Computed values

5-layer stack of MoS2 in AbA BcB AbA BaB CbC stacking, bottom-up stacking notation, uppercase anions by rev-vdW-DF2 (remark: not checked against measurements) -> V_2 − V_1 (mean electrostatic potential at each layer's atoms, layers numbered from the bottom) -51.2 mV, V_3 − V_2 (mean electrostatic potential at each layer's atoms, layers numbered from the bottom) 60.0 mV, V_4 − V_3 (mean electrostatic potential at each layer's atoms, layers numbered from the bottom) 1.3 mV, V_5 − V_4 (mean electrostatic potential at each layer's atoms, layers numbered from the bottom) 53.0 mV
a 5-layer stack of WS2 in AbA BaB AcA BaB AbA stacking, sites lettered from the bottom, anions in capitals by r2SCAN+rVV10 (remark: not checked against measurements) -> V_2 − V_1 (mean electrostatic potential at each layer's atoms, layers numbered from the bottom) 7.2 mV, upward e⁻ transfer (layer 1 → layer 2) -0.10 ×10¹² cm⁻², V_3 − V_2 (mean electrostatic potential at each layer's atoms, layers numbered from the bottom) -54.1 mV, upward e⁻ transfer (layer 2 → layer 3) 1.70 ×10¹² cm⁻², V_4 − V_3 (mean electrostatic potential at each layer's atoms, layers numbered from the bottom) 54.1 mV, upward e⁻ transfer (layer 3 → layer 4) -1.70 ×10¹² cm⁻²
a 5-layer stack of WSe2 in AbA CaC AcA CaC AbA stacking, sites lettered from the bottom, anions in capitals by DFT (LDA) (remark: not checked against measurements) -> V_2 − V_1 (mean electrostatic potential at each layer's atoms, layers numbered from the bottom) 76.6 mV, V_3 − V_2 (mean electrostatic potential at each layer's atoms, layers numbered from the bottom) 1.0 mV, V_4 − V_3 (mean electrostatic potential at each layer's atoms, layers numbered from the bottom) -1.0 mV, V_5 − V_4 (mean electrostatic potential at each layer's atoms, layers numbered from the bottom) -76.6 mV